[r2SCAN meta-GGA] molybdenum diselenide (MoSe2), 2D sheet, 2L, θ = 180°, Se atop Mo: IP = 5.25 eV
[DFT (PBEsol)] Ca2Mg2As2IBr in Pmm2, superlattice with 2/2 periodicity: mean bond length at the Br site for 4-fold coordination = 2.869 Å
[SevenNet-0 (machine-learned potential)] WTeO6 in R32, superlattice with 2/2 periodicity: cell volume per atom = 12.8 Å^3/atom
[DFT (PBE)] RhPt in P4/mmm, superlattice with 3/3 periodicity: average DOS within approximately ±0.4 eV of the Fermi level = 1.549 states/eV per atom, isotropically averaged Drude plasma energy = 7.293 eV, ab-plane unscreened plasma frequency = 7.547 eV, intraband plasma energy for polarisation parallel to the c axis = 6.757 eV, orientation-averaged ρλ product = 4.343 10⁻¹⁶ Ω m², ρ0λ within the basal plane = 4.055 10⁻¹⁶ Ω m²
[DFT-LDA] In2GaAlP4 in Pmm2: volumetric mass density = 4.205 g/cm^3, average nearest-neighbor distance ⟨dNN⟩ = 2.399 Å, a-axis length = 3.971 Å, cell length b = 7.947 Å, lattice constant c = 5.634 Å, mean bond length at the P site for 4-fold coordination = 2.437 Å
[DFT (PBEsol)] MoAlN2 in P3m1 (remark: doubtful): E_form = -0.69 eV per atom
[DFT (PBEsol)] TiVO4 in Pnc2: cell volume per atom = 9.9 Å^3/atom
[PBE+D3] Ga2AsP in P-4m2: hole effective mass (harmonic mean over directions) = 0.129 mₑ
[PBE+D3(BJ)] indium monosulfide (InS), 2D sheet, bilayer, parallel stacking, S over S: interlayer binding energy of the bilayer = 0.179 J m-2
[r2SCAN meta-GGA] Na4SiGeO6 in Cm, superlattice with 2/2 periodicity: calculated bandgap energy = 4.16 eV
[MACE-MPA-0 (machine-learned potential)] CoNiGe4 in R-3m: cell volume per atom = 15.5 Å^3/atom
[DFT (PBEsol)] ScInN2 in P3m1, 2 + 2 superlattice (remark: doubtful): lattice constant c = 10.59 Å
[rev-vdW-DF2] tungsten diselenide (WSe2), 2D sheet, 2L, parallel, top-layer Se over bottom-layer W: a-axis length = 3.301 Å, average nearest-neighbor distance ⟨dNN⟩ = 2.543 Å, thickness d from the bottommost to the topmost atom = 9.950 Å, distance between the centres of the two layers = 6.584 Å
[r2SCAN+rVV10] CoNiAgCuSn4 in P2/m, superlattice with 1/1 periodicity: average DOS within approximately ±0.4 eV of the Fermi level = 0.489 states/eV per atom
[r2SCAN+rVV10] boron phosphide (BP), 2D sheet, bilayer, 0° twist, B at the hollow site (remark: doubtful): IP = 5.22 eV
[HSEsol] tin(IV) sulfide (SnS2), 2D sheet: E_vac − E_CBM = 5.05 eV
[LDA+SOC] ZrSeTe, 2D sheet, bilayer, parallel stacking, Se over Se (remark: doubtful): electron work function = 5.15 eV
[DFT (PBEsol)] Cu2OSe in C2: mean bond length at the Se site for 4-fold coordination = 2.372 Å
[PBE+D3(BJ)] YInCl2, 2D sheet (remark: doubtful): electron work function = 4.60 eV
[r2SCAN meta-GGA] Al3PAs2 in Imm2: hole effective mass (harmonic mean over directions) = 0.301 mₑ
[DFT-LDA] PtNiSiGe in P2_1, superlattice with 2/2 periodicity: E_form = -0.54 eV per atom
[MACE-MPA-0 (machine-learned potential)] K4Cl2IBr in P2/c, superlattice with 2/2 periodicity: Hill-averaged shear modulus GH = 7.22 GPa, Hill Young's modulus EH = 18.71 GPa, isotropic Poisson ratio (VRH) = 0.296, speed of sound (longitudinal, polycrystalline) = 3.199 km/s, isotropic aggregate VS = 1.723 km/s, Debye temperature ΘD from the average sound velocity = 171.8 K
[RPBE+D3] Bi2Te2S, 2D sheet, bilayer, parallel stacking, Te over Te: IP = 5.25 eV
[SCC-DFTB+LJ (tight binding)] carbon (C), 2D sheet, bilayer, parallel stacking, C over C: calculated bandgap energy = 0.00 eV